Computed values

Formula	Space group	Method	Result
tetragonal LiZr2Sb3 (lithium zirconium antimonide)	#115	r²SCAN+rVV10, with independent particles	film k at 193 nm 2.28; film n at 193 nm 1.44
tetragonal VMo2O6 (vanadium molybdenum oxide)	#136	r²SCAN+U, with independent particles	film k at 193 nm 1.26; film n at 193 nm 2.13
CsHgTl	Pnma	r²SCAN, with independent particles	film k at 193 nm 0.99; film n at 193 nm 0.84; thickness giving an optical density (OD) of 3 at a wavelength of 193 nm 114 nm
Ga2VO4	Imma	r²SCAN+U, with independent particles	film k at 193 nm 0.38; film n at 193 nm 2.28
Cu11V6O26	P-1	r²SCAN+U with the gap of HSE06, with independent particles	film k at 193 nm 1.21; film n at 193 nm 2.39
tetragonal intermetallic Zr4InSn7	#119	r²SCAN, with independent particles	film k at 193 nm 2.77; film n at 193 nm 1.02; thickness giving an optical density (OD) of 3 at a wavelength of 193 nm 40 nm
Ho2Ir2Zn	Immm	r²SCAN, with independent particles	film k at 193 nm 1.86; film n at 193 nm 1.62
ruthenarsenite (RuAs)	-	r²SCAN, with independent particles	film k at 193 nm 2.73; film n at 193 nm 2.09
tetragonal intermetallic Mn2ZnGa	#123	r²SCAN, with independent particles	film k at 193 nm 2.21; film n at 193 nm 1.37
monoclinic Na3TiSe3 (sodium titanium selenide)	#12	r²SCAN+rVV10 with the gap of HSE06, with independent particles	film k at 193 nm 1.18; film n at 193 nm 2.00
orthorhombic intermetallic MnNi5	#65	r²SCAN, with independent particles	film k at 193 nm 1.87; film n at 193 nm 0.99; thickness giving an optical density (OD) of 3 at a wavelength of 193 nm 61 nm
HfTi2N	Cmmm	r²SCAN, with independent particles	film k at 193 nm 2.11; film n at 193 nm 1.72; thickness giving an optical density (OD) of 3 at a wavelength of 193 nm 51 nm
triclinic Sr2V2O7	-	r²SCAN with the gap of HSE06, with independent particles	film k at 193 nm 0.83; film n at 193 nm 2.14
cubic intermetallic Ti3MnCo4	#229	r²SCAN, with independent particles	film k at 193 nm 2.17; film n at 193 nm 0.76; thickness giving an optical density (OD) of 3 at a wavelength of 193 nm 53 nm
B2 TiZn	#221	r²SCAN, with independent particles	film k at 193 nm 1.56; film n at 193 nm 2.65
orthorhombic intermetallic Ag2Zn7	#63	r²SCAN, with independent particles	film k at 193 nm 1.59; film n at 193 nm 0.52
rhombohedral Co3S8 (cobalt sulfide)	#148	r²SCAN, with independent particles	film k at 193 nm 1.24; film n at 193 nm 1.78
tetragonal Cu2CdO4 (copper cadmium oxide)	#88	r²SCAN with the gap of HSE06, with independent particles	film k at 193 nm 0.97; film n at 193 nm 1.55
MgPd3As	C2/m	r²SCAN+rVV10, with independent particles	film k at 193 nm 1.64; film n at 193 nm 1.47; thickness giving an optical density (OD) of 3 at a wavelength of 193 nm 67 nm